Computed values

Formula & Symmetry & System & Theory & Remark & γ_surf [J/m^2] \\
\hline
(201) Pt₂AlSi₃ surface & No. 115 & - & r2SCAN & - & 1.28 \\
(011̄2) Sr₄Ti₃Nb₂O₁₅ surface & No. 166 & - & r2SCAN & - & 1.08 \\
(101̄7) ZnNi(BO₃)₂ surface & No. 148 & NM calculation & r2SCAN & - & 1.28 \\
(101̄) Cs₂Li₂HfO₄ surface & No. 12 & - & r2SCAN & - & 0.49 \\
(112̄0) AlSe surface & No. 160 & - & r²SCAN+rVV10 & - & 0.87 \\
(0001) La₄Ti₃O₁₂ surface & No. 148 & - & r2SCAN & - & 0.92 \\
BeGeN2 & I-42d & (110) surface & r2SCAN & - & 2.32 \\
(101̄1) NaLaCd₂Te₂S₂ surface & No. 166 & - & r²SCAN+rVV10 & perhaps lowered by a distortion & 0.50 \\